Compound; Case; Functional; Remark; Result
clean Ge(111)-2×2 with adatoms; "reaction GeCl4(g) → GeCl3* + Cl* (dissociative adsorption; GeCl3 goes to the Ge rest atom and Cl to the Ge adatom) at an adatom and the nearest rest atom (bare Ge and bare Ge), 1.66 nm² cell"; r2SCAN+rVV10; the saddle may be that of another motion; "zero-point vibrational energy (ZPVE) correction to the barrier height, measured from the adsorbed state 0.00 eV; change in the transition-state energy on including ZPE, versus separated reactants 0.00 eV"
clean rutile SnO2(110) surface; ligand transfer O* + NbF5 → O-NbF4* + F*, which hands F to a top Sn atom (originally bonded to 5 O), 1.29 nm² cell; r2SCAN+rVV10; "sensitive to the slab's thickness; the saddle may be that of another motion"; "ΔZPE of activation from the adsorbed state -0.01 eV; difference in zero-point vibrational energy between the transition state and the separated reactants 0.04 eV"
otherwise clean Si0.5Ge0.5(001)(2×1); reaction Cl* + H* → HCl(g) (recombinative desorption) at the two atoms of one dimer (Si-Cl and Si-H), 2.46 nm² cell; r2SCAN+rVV10; "one random arrangement of the alloy; the saddle may be that of another motion"; zero-point vibrational energy correction to the barrier height -0.06 eV
otherwise hydrogen-covered silicon (001)-(2×1) surface; reaction SiCl4(g) → SiCl3* + Cl* (dissociative adsorption) at neighbouring atoms of two dimers in one row (bare Si and bare Si), 2.36 nm² cell; r2SCAN+rVV10; -; "zero-point vibrational energy (ZPVE) correction to the barrier height, measured from the adsorbed state -0.02 eV; change in the transition-state energy on including ZPE, versus separated reactants -0.01 eV; zero-point correction to E_ads before reaction 0.01 eV; ΔE_ZPE of the product state, referenced to the separated reactants 0.03 eV"
OH-terminated α-cristobalite SiO2(101) with 4.9 OH nm⁻² as single silanols; "reaction O-Zr(C5H5)(NMe2)(OH)* + H2O → O-Zr(C5H5)(OH)2* + HNMe2 (co-reactant's ligand exchange; following O-H* + ZrCp(NMe2)3 → O-Zr(C5H5)(NMe2)2* + HNMe2 and then O-Zr(C5H5)(NMe2)2* + H2O → O-Zr(C5H5)(NMe2)(OH)* + HNMe2; the grafted Zr is bonded to one O of the surface), 1.63 nm² cell"; r2SCAN+rVV10; -; "ΔZPE (adsorbed reactants → transition state) -0.07 eV; vibrational zero-point contribution to the saddle-point energy relative to the reactants at infinite separation 0.07 eV; zero-point correction to the adsorption energy of the unreacted molecule 0.13 eV; zero-point energy correction to the reaction energy (separated reactants to separated products) 0.08 eV"
hydroxylated monoclinic HfO2(-111) surface with terminal and bridging OH densities of 2.3 and 2.3 nm⁻², respectively; reaction O-H* + Ga(NMe2)3 → O-Ga(NMe2)2* + HNMe2 (first ligand exchange), 1.31 nm² cell; r2SCAN+rVV10; "the reference surface relaxed to a lower form; the surface rearranged as it relaxed"; "zero-point vibrational energy (ZPVE) correction to the barrier height, measured from the adsorbed state -0.15 eV; change in the transition-state energy on including ZPE, versus separated reactants -0.10 eV; zero-point correction to E_ads before reaction 0.05 eV; zero-point energy correction to the reaction energy from the separated reactants to the separated products -0.01 eV"
α-phase AlF3(11-20); ligand transfer F* + BCl3 → Cl* + BFCl2, which hands Cl to a top Al atom (originally bonded to 5 F), 1.39 nm² cell; r2SCAN+rVV10; -; "ΔZPE of activation from the adsorbed state -0.02 eV; difference in zero-point vibrational energy between the transition state and the separated reactants 0.02 eV; ΔZPE of adsorption before reaction 0.05 eV; zero-point energy correction to the reaction energy, from separated reactants to separated products 0.01 eV"
(10-10)-oriented LaCl3 surface; ligand transfer Cl* + Sn(acac)2 → acac* + SnCl(acac), which hands acac to a top La atom (originally bonded to 8 Cl), 1.96 nm² cell; r2SCAN+rVV10; -; "zero-point correction to the activation barrier (from an intermediate) 0.00 eV; difference in zero-point vibrational energy between the transition state and the separated reactants -0.01 eV; ΔZPE of adsorption before reaction -0.01 eV; zero-point energy correction to the reaction energy, from separated reactants to separated products -0.01 eV"